First-principles data

transition-state theory on r²SCAN+rVV10 gives the reaction In (adatom) + Al (top layer) → In (top layer) + Al (adatom) (an adatom's exchange into the top layer) on clean AlN (10-10) facet (1.23 nm² cell) (remark: not checked against measurements) a log10 of k in 1/s for the activated step at a temperature of 1100 °C of 2.2, a log10 of k in 1/s for the activated step at a temperature of 1350 °C of 3.9 and a log10 of k in 1/s for the activated step at a temperature of 1600 °C of 5.1.
r²SCAN+rVV10 gives the Cl adatom defect in free-standing monolayer WS<sub>2</sub> (2H phase) a stable charge state at midgap Fermi level of 0.00 e.